Crystal, Space group, System, Theory, E_vac − E_F [eV]
Ti2IrSi2(100), "P4/mbm, #127", slab thickness = 6.1 Å, LDA, 4.5